Calculated properties

Formula	Symmetry	System	Method	Remark	Result
Pt5GaP	P4/mmm	(100) surface, ending in Pt3P over Pt2Ga	r2SCAN meta-GGA	-	work function 5.39 eV
TaRuSb	F-43m	C substituting for Sb, at the allowed chemical potentials that minimize its formation energy	r2SCAN with HSE06 band edges	-	formation energy with Fermi level at valence band top (charge +3) 4.94 eV; formation energy with Fermi level at valence band top (charge +2) 5.56 eV; formation energy with Fermi level at valence band top (charge +1) 5.60 eV; formation energy with Fermi level at valence band top (charge 0) 6.06 eV; formation energy with Fermi level at valence band top (charge -1) 6.64 eV
MgZrN2	R-3m	interstitial N, in the growth that favours it most	r2SCAN with HSE06 band edges	further charges may be stable	formation energy with Fermi level at valence band top (charge +3) 2.20 eV; formation energy with Fermi level at valence band top (charge +2) 2.55 eV; formation energy with Fermi level at valence band top (charge +1) 3.36 eV; formation energy with Fermi level at valence band top (charge 0) 4.76 eV; formation energy with Fermi level at valence band top (charge -1) 5.99 eV
wurtzite gallium(III) nitride	P6_3mc	complex formed by H at an interstitial site and Si substituting for Ga	HSE06 hybrid DFT	-	net spin moment (charge +2) 0 μB; net spin moment (charge 0) 0 μB